1. Ba2Ga2Ge2As (space group C2/m): r2SCAN principal component of the electric field gradient at the arsenic site 25.1 ×10²¹ V/m², η_Q(As) 0.42, abs(C_Q) for As 189 MHz, highest As NQR frequency 97.2 MHz
2. CuZr6N4 (space group Cmcm): r2SCAN principal component of the electric field gradient at the copper site 2.55 ×10²¹ V/m², η_Q(Cu) 0.44, abs(C_Q) for Cu 13.6 MHz, highest Cu NQR frequency 7.01 MHz